According to r2SCAN+rVV10, La-substituted Al0.75Sc0.25N in the zinc blende structure, with a La cation site fraction of 12.5% (stress-free, one quasi-random Al30Sc12La6N48 cell) has an average volume per cation of 24.77 Å3.
According to r2SCAN+rVV10, wurtzite AlN with La on 8.33% of the cation sites, with the dopants confined to every second basal plane (stress-free, Al44La4N48 cell) has an average volume per cation of 22.22 Å3, a c/a ratio of 1.604 and an average internal structural parameter u of 0.3812.
According to r2SCAN+rVV10, wurtzite AlN co-doped with Li (2.08% of cation sites) and Ti (4.17% of cation sites) (stress-free, one quasi-random Al45Ti2LiN48 cell) has an average volume per cation of 20.91 Å3, a c/a ratio of 1.595 and an average internal structural parameter u of 0.3829.
According to r2SCAN+rVV10, hexagonal wurtzite GaN containing scandium on 25% of cation sites, arranged as whole columns along [0001] (stress-free, Ga36Sc12N48 cell) has an average volume per cation of 24.00 Å3, a c/a ratio of 1.589 and an average internal structural parameter u of 0.3835.
At the r2SCAN+rVV10 level, Ga-substituted wurtzite AlN (83.3% cation-site substitution) (stress-free, one quasi-random Ga40Al8N48 cell, lowest unconstrained path found for polarization reversal in 48 formula units) shows a transition-state cell volume normalized per cation site of 22.84 Å3, a ratio of lattice constants c/a at the transition state of 1.643 and a calculated band-gap energy (at the transition state) of 2.54 eV.
At the r2SCAN+rVV10 level, Sr-doped monoclinic Hf0.5Zr0.5O2 (P21/c) with Sr on 3.12% of cation sites and charge-compensating vacancies on 1.56% of O sites (clamped to the polar phase's (001) plane at +2% biaxial strain, in its own lowest orientation, one quasi-random Zr16Hf15SrO63 cell) shows an average volume per cation of 35.07 Å3 and a mean in-plane stress (tensile positive) of -0.3 GPa.
At the r2SCAN+rVV10 level, polar orthorhombic (Pca21) ZrO2 with Sr on 3.12% of the cation sites and compensating vacancies on 1.56% of the O sites ((001) film at -3% biaxial strain, one quasi-random Zr31SrO63 cell, uniform polarization reversal with the polar and spacer layers swapping roles) shows a transition-state cell volume normalized per cation site of 32.84 Å3 and a calculated band-gap energy (at the transition state) of 4.10 eV.
At the r2SCAN+rVV10 level, tetragonal (P42/nmc) ZrO2 with Sr on 3.12% of the cation sites and W on 3.12% of the cation sites (stress-free, one quasi-random Zr30SrWO64 cell) shows an average volume per cation of 34.00 Å3.